Simulation summary

MgZnO2 (Pmc21) with Nb on 6.25% of the Zn sites (1.3×10²¹ cm⁻³), ordered alloy, periodic array of neutral dopants, at the undoped r2SCAN lattice, no spin-orbit coupling by TASK on r²SCAN geometries (remark: not checked against measurements) => share of the conduction band edge on Nb 2.2 %, spin splitting of the conduction band edge (minority minus majority) 0.100 eV